First-principles data

We ran HSE06 on r2SCAN geometries on an O atom (bonded to 1 In and 2 Zn; 2.32 Å from the defect) at interstitial H (charge +1; as a hydroxyl; nearest metals Zn at 2.4 Å, Ga at 2.5 Å, Zn at 2.7 Å, Zn at 3.3 Å and Zn at 3.3 Å) in amorphous InGaZnO₄ with a low mass density of 4.75 g cm⁻³ (remark: such values missed their lab check; a learned potential made the glass; includes a lasting rearrangement of the glass) and found that its ¹⁷O quadrupolar coupling constant C_Q is 4.72 MHz.